Simulation summary

Q: What does r²SCAN+U give for Tl4Ni7(PO4)6 in Cm, no. 8?
A: The energy of formation is -1.9 eV/atom.

Task: estimate the r2SCAN result for Ba2PdThO6 in Fm-3m, no. 225.
Answer: energy of formation -2.7 eV/atom

Q: What does r2SCAN give for Y3Mg9Pd2 in Immm, no. 71?
A: The energy of formation is -0.2 eV/atom.

Q: What does r²SCAN+rVV10 give for FrInBi2 in C2/c, no. 15?
A: The energy of formation is -0.3 eV/atom.